wurtzite-kesterite Ag₂S₄SnZn, +0.75% (001) biaxial strain; PBEsol; V/N 22.4 Å^3/atom
ScRu3C (Pm-3m); r²SCAN; mass density 8.963 g/cm^3; mean NN distance 2.196 Å; lattice parameter a 4.056 Å; average distance from the Sc site to its 12 nearest neighbors 2.868 Å; vs measured: a = 4.031 Å (filled Cu3Au type, slightly carbon-deficient ScRu3C1-x, in equilibrium with Ru and C)
gamma-P3N5 (Imm2); DD-r²SCANH; theoretical direct band gap 5.517 eV
Au₅Cr (No. 123); MACE-MPA-0 (machine-learned potential) (remark: not the ground state); formation energy 0.08 eV per atom
KNaSbH (P3m1); r²SCAN; ε_s 11.4
Al₃NbNi₂ (No. 123); PBEsol; density of electronic states g(E) within roughly 0.2 eV on either side of the Fermi level 0.404 states/eV per atom; arithmetic mean of the Voigt and Reuss shear moduli 84.46 GPa; E_VRH 216.7 GPa; elastic stiffness constant C11 270.3 GPa; elastic stiffness constant C12 104.4 GPa; elastic stiffness constant C13 134.9 GPa
Pd₅Pt (No. 65); SevenNet-0 (machine-learned potential) (remark: without LO-TO splitting); highest optical phonon frequency at Γ 164 cm-1
Hg₂MgPbS₂Te₂ (No. 5); PET-MAD-S 1.6 (machine-learned potential); bulk modulus K 34 GPa
Au₄Mg₃Zr (No. 229); HISS+SOC; theoretical electronic band gap 0.00 eV
GeHfS₂ (No. 166), cell parameters taken from HfSnS₂; r²SCAN; mean NN distance 2.628 Å; average distance from the Ge site to its 2 nearest neighbors 2.858 Å
MgS₃SeZn₃ (No. 38), -3% (001) biaxial strain; PBEsol; V/N 20.3 Å^3/atom
Sc₂Se (No. 129), cell parameters taken from Sc₂S; HSE06 (remark: without LO-TO splitting); highest optical phonon frequency at Γ 278 cm-1